cubic Cr$_{2}$FeSe$_{4}$ in Fd$\bar{3}$m, #227 by r2SCAN => volume 21 Å³ per atom
AuInSn2 in P-6m2 by LDA => volume 25 Å³ per atom